{"compound": "CsLiCl2", "space_group": "P4/nmm", "system": "(100) surface, 12.1 Å film", "method": "MS2", "remark": "doubtful: it includes the strain energy of another functional's geometry", "γ_surf [J/m²]": 0.21}